Simulation summary

crystal, case, functional, remark, IR band intensity per simulation cell (electric field along the surface normal) [km/mol]
alpha-cristobalite SiO2 (101) surface carrying 4.9 × 10¹⁴ single silanols/cm², "band of the Mo-Cl stretch of Cl bonded to Mo (mixed with the skeletal bend at Mo bonded to three Cl and two O; one mode per cell) at the reacting site after the step O-MoCl4* + H2O → O-MoCl3(OH)* + HCl (earlier: MoCl5 binds at O-H and loses Cl as HCl), lateral cell size 1.6 nm²", GGA-PBEsol, "not checked against measurements; the product may have lower forms; less sure, as it couples to atoms that were held", 28
H-terminated Si(110) (apart from the reaction site), "band of the scissor of NH2 bonded to Si (one mode per cell) at the reacting site after the step NH3(g) → NH2* + H* (at two bonded surface atoms (bare Si and bare Si)), lateral cell size 1.3 nm²", rev-vdW-DF2, not checked against measurements; the product may have lower forms, 5.3